formula	space group	system	functional	formation energy [eV per atom]
ReLiO3	Pnna, #52	-	r2SCAN	-1.79
TlRhO2(OH)2	Pm	-	r²SCAN+rVV10	-0.94
ScBa2S3	C2/m, #12	-	r²SCAN+rVV10	-2.22
MgP2O6	C2/c, #15	no spin	r2SCAN	-2.60
PtNb2S6	P-3m1, #164	-	r2SCAN	-0.94
In2Ni	I4/mcm, #140	-	r2SCAN	-0.14
WTi4Sc3N8	I4/mmm, #139	-	r2SCAN	-1.79
AlGe7	P-43m, #215	-	r2SCAN	0.06